Computed values

pyrope (Al2Mg3Si3O12), aluminum on the silicon site, defect formation energy minimized over growth conditions / r2SCAN with HSE06 band edges (remark: further charges may be stable) / formation energy ΔEf with the Fermi level at the center of the bandgap 0.04 eV